DFT results

| Crystal | Space group | System | Method | Remark | CBM effective mass [m_0] | observed |
|---|---|---|---|---|---|---|
| cubic FeLiNbSn | F-43m | - | GGA-PBEsol | - | 0.41 | - |
| monoclinic ordered YAgSe0.75S0.25Te | Pm | - | r²SCAN | - | 0.60 | - |
| trigonal S5Sn3Te | P31m | - | r²SCAN+D3(BJ) | - | 0.40 | - |
| gurimite (barium orthovanadate) | - | - | GGA-PBEsol | doubtful | 1.89 | - |
| double perovskite strontium aluminum niobate | - | +1.5% (001) biaxial strain | LAK | - | 1.00 | - |
| InSbSSe2 | P3m1 | - | rev-vdW-DF2 | - | 0.15 | - |
| h-boron nitride | P63/mmc | -3.6% [1-100] uniaxial strain | r²SCAN+rVV10 | - | 0.54 | - |
| triclinic F2O2Pd | P-1 | +2.4% (100) biaxial strain, out-of-plane dimension fixed | r²SCAN+D3(BJ) | - | 2.20 | - |
| trigonal MgS4Se2Zn5 | P3m1 | under 2 GPa | BLYP | - | 0.17 | - |
| monoclinic Al2As6GaIn3 | Cm | - | TASK | - | 0.10 | - |
| tetragonal Na2SiTe4Zn | I-4 | - | optB88-vdW+U | - | 1.15 | - |
| 15R-zinc sulfide | - | +2.25% shear, axes [1-100] and [11-20] | WC | - | 0.17 | unstrained ZnS (hexagonal (C6v)): electron mass 0.28 m_e (single crystal) |
| Ca2HfTiO6 | P4/mcc | - | r²SCAN | doubtful | 1.19 | - |
| tetragonal ordered Cs0.5K0.5HCl2 | I422 | - | r²SCAN | - | 0.45 | - |
| CaBi2TiO6 | R3 | at 16 GPa | r²SCAN | - | 1.13 | - |
| C6H5BrN2 | P-1 | - | rVV10 | doubtful | 5.44 | - |
| tetragonal ordered CdGe0.5Si0.5N2 | I-42m | +3% (001) biaxial strain | r²SCAN | - | 0.15 | - |
| tetragonal Pb4SSe4Zn | I4/m | - | r²SCAN | - | 0.24 | - |
| orthorhombic chlorine (Cl) | Pbca | under 4 GPa | r²SCAN+D3(BJ) | - | 0.97 | - |
| orthorhombic ordered Ba1.5Sr0.5GeO4 | Amm2 | +4.5% shear, axes [100] and [010] | mBJ | - | 0.51 | - |
| rhombohedral LiO3U | R-3c | - | GGA-PBEsol | doubtful: the gap is so narrow that the bands may be inverted | 2.47 | - |
| orthorhombic ordered BeZnS0.5Te1.5 | Pmm2 | under 2 GPa | LDA | - | 0.20 | - |
| Mg7S2Te5 | R3m | - | r²SCAN | - | 0.29 | - |
| C15H15N3O2 | P-1 | at 4 GPa | r²SCAN+D3(BJ) | - | 1.85 | - |
| orthorhombic C6H4IN3 | Fdd2 | - | TASK | doubtful | 1.33 | - |
| trigonal S6TiZr2 | P-31c | - | vdW-DF3-opt1 | - | 0.64 | - |
| orthorhombic CH3BrClF | Pnma | - | TASK | doubtful: the result may have an error that comes from the set-up or the analysis | 4.34 | - |
| monoclinic C8H8I4 | P21/c | uniaxial [010] strain of +3%, laterally clamped | r²SCAN | - | 1.84 | - |
| Ag2HfWO6 | Fm-3m | - | r²SCAN | - | 0.48 | - |
| hexagonal NaSe2Yb | P63/mmc | - | r²SCAN | - | 0.51 | - |
| monoclinic strontium yttrium tantalate (Sr2YTaO6) | P21/c | under 12 GPa | r²SCAN | - | 0.77 | - |
| YScTl2Se4 | P-1 | P-1 order | r²SCAN | doubtful | 1.01 | - |